First-principles data

1. gas-phase dissociative ionization e⁻ + Ti(NHMe)4 → Ti(NHMe)3⁺ + NHMe + 2 e⁻: r2SCAN-D4//ωB97X-D3(BJ) (remark: not checked against measurements) thermochemical threshold energy at 0 K 9.08 eV
2. electron-induced loss of a singly charged fluorine cation from gas-phase CH₃CHF₂ leaving neutral CH₃CHF and 2 free electrons, parent molecule: 1,1-difluoroethane: CCSD(T)//ωB97X-D3(BJ) thermochemical threshold energy at 0 K 22.50 eV
3. the gas-phase dissociative electron attachment e⁻ + EtCOMe → CH3C(O)CH2⁻ + CH3, parent molecule: 2-butanone: ωB97M-V//ωB97X-D3(BJ) (remark: not checked against measurements) thermochemical threshold energy at 0 K 1.90 eV
4. gas-phase DEA reaction MoF₅(SH) + e⁻ → MoF₄(SH)⁻ + F: PBE0-D3(BJ)//ωB97X-D3(BJ) (remark: not checked against measurements) thermochemical threshold energy at 0 K 0.08 eV